First-principles data

Calculations on the Ca<sub>Hf</sub>-W<sub>Hf</sub> associate in monoclinic HfO<sub>2</sub> (charge -1, spin 1/2, about C1 symmetry, nucleus: O with 1 W at 2.14 Å and 3 Hf at 2.16 to 2.26 Å, 2.14 Å from the atom with the most spin) with DFT-HSE06 yield an isotropic part of the ¹⁷O hyperfine tensor of -0.62 MHz, an electron–nuclear dipolar coupling constant T for ¹⁷O (A∥ = A<sub>iso</sub> + 2T) of -3.76 MHz, an electric quadrupole interaction constant eQV_zz/h of O-17 of -2.16 MHz, an EFG asymmetry parameter η of 0.35, a local spin population from Voronoi analysis of 0.029 electrons and a spin-up minus spin-down p occupation in the atom's PAW sphere of 0.007 electrons. Calculations on the Hf<sub>Al</sub>-H<sub>i</sub> associate in theta-Al<sub>2</sub>O<sub>3</sub> (charge -1, spin 1/2, on the Al site with 6 O at a mean 1.93 Å, about Cs symmetry, nucleus: O with 3 Al at 1.77 to 1.82 Å, 3.48 Å from the atom with the most spin) with DD-PBE0 on HSE06 geometries yield an isotropic part of the ¹⁷O hyperfine tensor of -67.9 MHz, an electron–nuclear dipolar coupling constant T for ¹⁷O (A∥ = A<sub>iso</sub> + 2T) of -8.00 MHz, an electric quadrupole interaction constant eQV_zz/h of O-17 of 3.65 MHz and a local spin population from Voronoi analysis of 0.054 electrons. With DFT-HSE06, we obtain for Ta on Zr's site in monoclinic ZrO2 (space group P21/c) (charge 0, spin 1/2, about C1 symmetry, nucleus: O with 1 Ta at 2.15 Å and 3 Zr at 2.18 to 2.29 Å, 2.15 Å from the atom with the most spin) an isotropic part of the ¹⁷O hyperfine tensor of 1.64 MHz, an electron–nuclear dipolar coupling constant T for ¹⁷O (A∥ = A<sub>iso</sub> + 2T) of -4.05 MHz, an electric quadrupole interaction constant eQV_zz/h of O-17 of -1.19 MHz, an EFG asymmetry parameter η of 0.42, a local spin population from Voronoi analysis of 0.041 electrons and a spin-up minus spin-down p occupation in the atom's PAW sphere of 0.008 electrons.